Computed values

According to PW91, CoCuTe4 (P21/c) (+3% biaxial strain in the (001) plane) has a cell volume per atom of 24 Å³ per atom.
According to PBE+D3(BJ), ordered In0.5Ga0.5AlO3 (R3) (+1.5% (0001) biaxial strain) has a computed lowest direct bandgap of 3.183 eV.
At the DFT-PBEsol level, ordered Mg0.5Cd0.5Cr2Se4 (F-43m) (spins antiparallel between neighbouring (001) planes) shows a maximum local spin moment of 2.708 μ_B and an energy difference ΔE relative to the ferromagnetically initialised solution of 58.85 meV per Cr atom.
According to DFT-PBE, Sr2CdGeO5 (Pmm2) has a computed band gap Eg of 0.0 eV.
At the vdW-DF level, NaAuTe (P63/mmc) (-0.5% uniaxial strain along [0001]) (remark: without LO-TO splitting) shows a highest Γ-point phonon frequency of 167 cm^-1.
At the HSE06@PBE level, SnSi4C5 (Imm2) (-0.5% biaxial strain in the (001) plane) shows a computed lowest direct bandgap of 1.854 eV.
According to PBE+D3(BJ), W4Se5Te3 (Cm) (+2.4% biaxial strain in the (100) plane) has a mh* (harmonic average over directions) of 0.855 m_0, an energy difference ΔE with respect to the unstrained lattice of 14.49 meV/atom and an average of the two in-plane principal stresses (tension taken as positive) of 4.368 GPa.
At the DFT-PBE level, MgZnGa4O8 (F-43m) shows a lattice parameter a of 8.460 Å, a density of 5.446 g/cc and a nearest-neighbor distance averaged over all atoms of 2.004 Å.